Simulation summary

Compound & Space group & Theory & Remark & Result \\
\hline
Ge₂Si & Fm-3m, no. 225 & PBEsol & without LO-TO splitting & highest zone-center phonon 234 cm-1 \\
Al₂PdZn & Fm-3m, no. 225 & PET-OMAD-S (machine-learned potential) & - & volume 14.4 Å³/atom \\